Calculated properties

crystal; space group; method; wavenumber of the lowest-lying optical phonon at the Brillouin zone centre (negative if imaginary) [cm⁻¹]
intermetallic TiNiCoAl; F-43m; DFT (PBEsol); 158.3